Simulation summary

With r²SCAN, we obtain for Ag$_{2}$BeGeO$_{4}$ [Pc] a total magnetic moment per atom of 0.00 Bohr magnetons per atom.